Calculated properties

When thortveitite-type Sc2Si2O7 is calculated with r2SCAN+U, the density is 3.39 g/cm³ and the energy above competing phases is -31 meV/atom. In experiments on Sc2Si2O7 (C2/m), the density is 3.39 g/cm³.
We ran r²SCAN on Ca3MoO6 [R-3] and found that its electronic permittivity is 4.00, its lowest optical vibration at Γ is 112 cm⁻¹ and its highest vibration at Γ, with the longitudinal shift is 778 cm⁻¹.
We ran r2SCAN+U on a neutral missing vanadium atom (Va_V) in NbV2O6 [P1] (V-rich growth conditions) and found that its defect formation energy is 4.76 eV.
When LiCuO [I4/mmm] is calculated with r²SCAN, the bulk modulus is 80 GPa.
We ran r²SCAN on the (010) face of Lu8Y7VO24 [P-3m1] and found that its surface energy is 1.33 J/m2.
We ran r2SCANh on Ag8Cd3Zn12BeGa8S32 [P1] and found that its net moment is 0.00 μB/atom.
We ran r2SCAN+U on the (100) face of cubic ZrV2O7 [Pa-3] (on: anion) and found that its adsorption energy of H on an anion is -0.34 eV.
When Zr3PtC [Cmcm] is calculated with r²SCAN, the bulk modulus is 164 GPa.
When the (110) face of Ag7CuMg16Ga8Te32 [I-42m] is calculated with r²SCAN, the surface energy is 0.33 J/m2.
When the (110) surface of Mg3CdTe4 [P-43m] is calculated with r2SCAN+rVV10, the surface energy is 0.45 J/m2.
We ran r²SCAN on NaSrHfNbO6 [F-43m] and found that its density is 6.03 g/cm³, its energy above competing phases is 22 meV/atom and its cohesive energy is 6.45 eV/atom.
When V4SiC3 [P63/mmc] is calculated with r²SCAN, the energy of formation is -0.56 eV/atom.